Computed values

bare rutile TiO2(110), ordered monolayer of the carboxylic acid C13H23F3O2 (R-COOH → RCOO* + H*, R = 12,12,12-trifluorododecyl, H* on a surface anion) | optB88-vdW on rev-vdW-DF2 geometries (remark: not checked against measurements; sensitive to the slab's thickness; a small difference, which magnifies errors) | reaction energy per added molecule (on going from 2.61 to 3.49 per nm², negative if favourable) -2.8 eV
(0001) face of 4H-SiC fully covered with OH, one on each surface Si atom, ordered monolayer of the aminosilane C16H34F3NSi (O-H* + R-SiMe2(NMe2) → O-SiMe2R* + HNMe2, R = 12,12,12-trifluorododecyl) | rev-vdW-DF2 (remark: not checked against measurements; on the hexagonally stacked one of this polytype's two terraces; a small difference, which magnifies errors; at one density or more, the reference surface relaxed to a lower form) | reaction energy per added molecule (on going from 2.04 to 2.44 per nm², negative if favourable) -0.7 eV | reaction energy per added molecule (on going from 2.44 to 3.05 per nm², negative if favourable) -0.8 eV
clean alpha-Al2O3 (1-102), ordered monolayer of the phosphonic acid C6H7O3P (R-PO(OH)2 → RPO3H* + H*, R = phenyl, H* on a surface anion) | optB88-vdW on rev-vdW-DF2 geometries (remark: not checked against measurements; a small difference, which magnifies errors; at one density or more, protons moved, so the layer isn't quite the equation's product) | reaction energy per added molecule (on going from 2.74 to 4.11 per nm², negative if favourable) -4.8 eV
pristine RuAl(110), ordered monolayer of the sulfonic acid C4H10O3S (R-SO3H → RSO3* + ½ H2, R = butyl) | optB88-vdW on rev-vdW-DF2 geometries (remark: not checked against measurements; r2SCAN+rVV10's magnetism here may be an artefact; a small difference, which magnifies errors) | reaction energy per added molecule (on going from 3.19 to 3.99 per nm², negative if favourable) -2.1 eV